DFT results

crystal & symmetry & case & functional & remark & result \\
\hline
cubic La$_{3}$AlO & Pm$\bar{3}$m, #221 & - & DFT (r2SCAN) & - & shear modulus 41 GPa; Young's modulus (Y) 103 GPa \\
tetragonal Ti$_{2}$Sn$_{3}$ & P4/m, #83 & - & DFT (r2SCAN) & - & current spin polarisation (positive for majority spin) 0.00 %; lowest Drude plasma frequency in any crystal direction 1.91 eV; largest principal plasma frequency 1.93 eV; ρλ 27.1 10⁻¹⁶ Ω m²; product of bulk resistivity and mean free path along the most favourable axis 26.8 10⁻¹⁶ Ω m²; resistivity–mean free path product along the least favorable axis 27.9 10⁻¹⁶ Ω m² \\
hexagonal Ti$_{2}$In$_{2}$N & P6$_{3}$/mmc, #194 & - & r2SCAN, with independent particles & - & imaginary refractive index k of the film at 193 nm 2.12; film n at 193 nm 0.98 \\
cubic Ti$_{3}$SiN$_{4}$ & Pm$\bar{3}$m, #221 & - & hybrid DFT (HSE06) & the magnetic order is undecided & largest site-resolved magnetic moment 0.38 Bohr magnetons; net magnetization 0.00 T; ferromagnetic stabilization energy relative to the lowest competing magnetic order -15 meV per magnetic atom \\
C15 HfNi$_{2}$ & - & - & Eliashberg theory (on r2SCAN's linear response, with PBEsol's spin-orbit correction) & - & product λ⟨ω²⟩ of EPC constant and mean square phonon frequency in r2SCAN, with any SOC correction 90 meV²; r2SCAN logarithmically averaged phonon energy ħω_log, with the spin-orbit coupling correction if any 6.8 meV \\
Na3MoO4 & Pmn21 & - & r2SCAN+U with independent particles and r2SCAN+U's gap & - & spread in the absorption edge across light polarizations 0.06 eV; high-frequency dielectric constant ε$_{∞}$ in the independent-particle approximation 3.22; linear absorption coefficient at a wavelength of 589 nm 0.44 per μm; maximum theoretical power conversion efficiency (PCE) of a solar absorber layer 50 nm thick 2.3 % \\
trigonal Hf$_{2}$ZrC$_{3}$ & P$\bar{3}$m1, #164 & - & DFT-PBEsol & - & electrical resistivity of a square nanowire 8 nm wide at room temperature 50.9 μΩ·cm \\
Sr4RuO6 & R-3c & (11-20) surface & DFT (r2SCAN) & - & specific surface energy 0.89 J m⁻² \\
orthorhombic ScCoSi & Pnma, #62 & - & r2SCAN+rVV10 & - & volumetric mass density 5.08 g/cc; E$_{compound}$ − E$_{competing}$ phases -59 meV atom⁻¹; cohesive energy of the solid 5.46 eV per atom; electronic density of states at the Fermi level N(E$_{F}$) 0.33 per eV per atom \\
tetragonal Hg$_{8}$Bi & I4/mmm, #139 & - & r2SCAN+rVV10 & - & net magnetization 0.00 μ_B/atom \\
cubic NbMo$_{7}$ & Fm$\bar{3}$m, #225 & (331) face & DFT (r2SCAN) & perhaps lowered by a distortion & specific surface energy 2.00 J m⁻² \\
orthorhombic Sc$_{3}$SiS$_{2}$ & Immm, #71 & - & phonons alone in r2SCAN, at 300 K & - & electronic mean free path ℓ at room temperature from r²SCAN, with any spin–orbit coupling correction included 11.1 nm; r2SCAN electron-phonon resistivity at room temperature, SOC-corrected where applicable 17.29 μΩ·cm \\
monoclinic Cd$_{2}$Zn$_{2}$Te$_{3}$Se & C2, #5 & - & r2SCAN, on the structure from r2SCANh, of the electrons alone, at long wavelengths & - & refractive index n (r2SCAN) 2.735; r²SCAN-calculated refractive index anisotropy Δn 0.026 \\
tetragonal BeSnP$_{2}$ & I$\bar{4}$2d, #122 & (213) face & DFT (r2SCAN) & may be polar & specific surface energy 1.09 J m⁻² \\
orthorhombic ZnAlON & Pca2$_{1}$, #29 & - & DFT (r2SCAN) & - & r2SCAN high-frequency relative permittivity 4.11 \\
cubic Y$_{4}$PtAl & F$\bar{4}$3m, #216 & - & r2SCAN, with independent particles & - & imaginary refractive index k of the film at 365 nm 2.19; film n at 365 nm 1.73 \\